Simulation summary

- aqueous AlCl2(H2O)-PH2 + HBr reaction (Al–P cleavage, AlP cluster model), 3 further explicit waters, etchant at 1 mol/L, its parts already together, a path on which the metal first binds the new group: PBE0-D3(BJ)/SMD//B3LYP-D4 (remark: this method missed its lab check; includes the metal's uptake of water; the metal may hold too few waters) free energy of the pre-reaction complex with respect to the isolated reactants at 25 °C 0.4 kJ/mol, free energy of TS1 (H transfer) relative to isolated reactants at 25 °C 15.5 kJ/mol, Gibbs free energy of Int-1 referenced to reactants at infinite separation, bond whole, no new group besides water on the metal, T = 25 °C -78.4 kJ/mol, G$_{rel}$(TS2) at 25 °C (Al–Br bond making, isolated reactants = 0) -35.2 kJ/mol, G(INT2) − G(separated reactants) at 25 °C (bond intact, new non-aqua ligand on the metal) -52.3 kJ/mol, free energy of the third transition state (Al-P bond breaking) with respect to the isolated reactants at 25 °C -44.6 kJ/mol
- aqueous cleavage of the Sn-O bond of Sn(CH3)2(OH)-OSn(OH)2CH3 (a cluster model of a tin-oxo resist) by H2O2 (keeping its O-O bond), 3 extra explicit H2O, [etchant] = 1 M, incoming ligand coordinates to the metal first: r2SCAN-D4/SMD//B3LYP-D4 (remark: this method missed its lab check; includes the metal's uptake of water; the metal may hold too few waters; forms with a further bridge, which can be much lower, were left out) free energy of the pre-reaction complex with respect to the isolated reactants at 25 °C -17.2 kJ/mol, ΔG‡(TS1) vs. separated reactants (Sn–O formation + H transfer, 25 °C) -3.8 kJ/mol, Gibbs free energy of the intermediate (bond intact, new non-water ligand on the metal) relative to the separated reactants at 25 °C -22.1 kJ/mol, product-complex free energy at 25 °C, referenced to the free reactants -9.7 kJ/mol
- Si(NH$_2$)$_2$F-NHSiH$_3$ + H$_3$PO$_4$ reaction in water (Si–N bond breaking, silicon nitride cluster model), associative attack at 1 molar etchant, with 6 more water molecules included explicitly: PBE0-D3(BJ)/SMD//B3LYP-D4 (remark: this method missed its lab check) free energy of the pre-reaction complex with respect to the isolated reactants at 25 °C 6.5 kJ/mol, Gibbs energy of activation Δ‡G for TS1 measured from the isolated reactants (formation of the Si-O bond, 25 °C) 15.5 kJ/mol, free energy of intermediate 1 (adduct) at 25 °C with respect to the separated reactants -31.9 kJ/mol, G$_{rel}$ of the 2nd TS (H transfer, 25 °C, reference: reactants at infinite separation) -27.6 kJ/mol, Gibbs free energy of the second intermediate (adduct) relative to the separated reactants at 25 °C -56.5 kJ/mol, relative Gibbs energy of the third transition state (Si-O bond formation, 25 °C, separated reactants = 0) -21.5 kJ/mol
- the aqueous oxidation of the Si-Si bond of SiF3-SiH2SiH3 (a cluster model of silicon) by peracetic acid, 3 further explicit waters, etchant at 1 mol/L, multistep oxidation: ωB97M-V/SMD//B3LYP-D4 (remark: this method missed its lab check) free energy of the pre-reaction complex with respect to the isolated reactants at 25 °C 23.8 kJ/mol, ΔG‡(TS1) vs. separated reactants (Si–O formation + H transfer, 25 °C) 31.4 kJ/mol, relative Gibbs energy of the intermediate adduct (25 °C, separated reactants taken as zero) 25.4 kJ/mol, ΔG$_{rel}$(TS2) vs. separated reactants, 2 Si-O bonds made, Si-Si and O-O broken, 25 °C 47.3 kJ/mol, product-complex free energy at 25 °C, referenced to the free reactants -519.9 kJ/mol
- aqueous cleavage of the Ge-F bond of Ge(OH)3-F by F⁻, associative attack at 1 molar etchant, with 3 more water molecules included explicitly: PBE0-D3(BJ)/SMD//B3LYP-D4 (remark: this method missed its lab check) free energy of the pre-reaction complex with respect to the isolated reactants at 25 °C 2.6 kJ/mol, Gibbs energy of activation Δ‡G for TS1 measured from the isolated reactants (formation of the Ge-F bond, 25 °C) 19.9 kJ/mol, relative Gibbs energy of the intermediate adduct (25 °C, separated reactants taken as zero) -13.4 kJ/mol, ΔG of TS2 vs. separated reactants (Ge–F cleavage, 25 °C) 16.6 kJ/mol, product-complex free energy at 25 °C, referenced to the free reactants 3.5 kJ/mol
- the aqueous oxidation of the Si-Ge bond of SiH(GeH3)(OH)-GeH3 (a cluster model of SiGe) by H2O2 with F⁻, 3 further explicit waters, etchant at 1 mol/L, its parts already together, multistep oxidation: PBE0-D3(BJ)/SMD//B3LYP-D4 (remark: this method missed its lab check) free energy of the pre-reaction complex with respect to the isolated reactants at 25 °C 4.4 kJ/mol, ΔG‡(TS1) vs. separated reactants (Si–O formation + H transfer, 25 °C) 59.1 kJ/mol, relative Gibbs energy of the intermediate adduct (25 °C, separated reactants taken as zero) 50.3 kJ/mol, Gibbs energy of the second transition state relative to the separated reactants, Ge-O forms, Si-Ge breaks, O-O breaks and 2 H transfers, 25 °C 55.5 kJ/mol, product-complex free energy at 25 °C, referenced to the free reactants -425.8 kJ/mol
- the aqueous cleavage of the Si-Si bond of SiH(SiH3)(OH)-SiH3 (a cluster model of silicon) by HF with H3O⁺, 3 further explicit waters, etchant at 1 mol/L, its parts already together, associative path: LC-ωPBE-D3(BJ)/SMD//B3LYP-D4 (remark: this method missed its lab check) free energy of the pre-reaction complex with respect to the isolated reactants at 25 °C 20.3 kJ/mol, ΔG‡(TS1) vs. separated reactants (Si–F formation + H transfer, 25 °C) 85.2 kJ/mol, free energy of intermediate 1 (adduct) at 25 °C with respect to the separated reactants 71.3 kJ/mol, Gibbs free energy of the second intermediate (adduct) relative to the separated reactants at 25 °C 24.7 kJ/mol, Gibbs energy of the third transition state relative to the separated reactants (Si-Si breaks and 2 H transfers, 25 °C) 122.5 kJ/mol, product-complex free energy at 25 °C, referenced to the free reactants -84.8 kJ/mol
- hydrolysis of the Zr–O bond in the ZrO$_2$ cluster model Zr(OH)$_3$-OZr(OH)$_3$ by H2O in aqueous solution, model with 2 extra explicit waters, bond hydrolysis in pure water: ωB97M-V/SMD//B3LYP-D4 (remark: this method missed its lab check; includes the metal's uptake of water; the metal may hold too few waters; forms with a further bridge, which can be much lower, were left out) free energy of the pre-reaction complex with respect to the isolated reactants at 25 °C -64.2 kJ/mol, product-complex free energy at 25 °C, referenced to the free reactants -13.4 kJ/mol